Computed values

| Crystal | Space group | Theory | Result |
|---|---|---|---|
| WFe2MgSr6O14 | No. 5 | r²SCAN+U | bulk modulus 131 GPa |
| Ta29BiN50(100) surface | No. 38 | r2SCAN | surface energy 1.42 J/m2 |